formula & symmetry & method & remark & formation energy per atom [eV/atom] \\
\hline
SnPbSeTe & R3m, No. 160 & DFT-LDA & - & -0.37 \\
HfZrO4 & P21212 & SCAN & doubtful: it includes the strain energy of another functional's geometry & -3.85 \\
CdSiN$_2$ & P$\bar{6}$m2, No. 187 & r2SCAN meta-GGA & - & 0.67 \\
Mg2Cd3STe4 & Cm & PBEsol+D3(BJ) & doubtful: it includes the strain energy of another functional's geometry & -0.53 \\
TaTi$_2$NiSi$_4$ & Pm, No. 6 & DFT (PBE) & - & -0.50 \\
La2Co2I & P-6m2 & DFT (PBE) & - & -0.62 \\
Sn$_4$SSe$_7$ & Pm, No. 6 & r2SCAN+D3(BJ) & - & -0.45 \\
Heusler NbRu$_2$Al & - & DFT (PBEsol) & - & -0.64 \\
MgZn$_4$O$_5$ & R3m, No. 160 & r2SCAN meta-GGA & doubtful: it includes the strain energy of another functional's geometry & -1.90 \\
Sc$_2$Ge$_2$Se$_5$ & P$\bar{3}$m1, No. 164 & PBE+D2 & doubtful: it includes the strain energy of another functional's geometry & -0.98 \\
cubic Laves phase LuAl2 & Fd-3m & PW91 & - & -0.50 \\
PbCdSSe & P4/mmm, No. 123 & DFT (PBE) & - & -0.45 \\